First-principles data

When Cs3RbN6Br2 (space group P4) is calculated with AM05 (remark: doubtful), the average electron effective mass is 0.69 m0.